Simulation summary

Within DFT-HSE06, the V_N + 2H defect close to the interface of Si3N4 on the polar faces of GaN (Si3N4/GaN interface #1 (Ga-polar, (0001)), 5.1 Å on the amorphous Si3N4 side) (remark: one site in one model; includes a wider rearrangement of the stack; the passivant doesn't stay bonded at the defect; not checked against measurements) is found to have a binding energy (positive if bound) relative to 2 separate atoms of interstitial H 1.8 Å into the amorphous Si3N4 (Fermi level at mid-gap of GaN) of -2.64 eV and a binding energy (positive if bound) relative to 2 separate atoms of interstitial H 1.8 Å into the amorphous Si3N4 (Fermi level at the CBM of GaN) of -0.54 eV.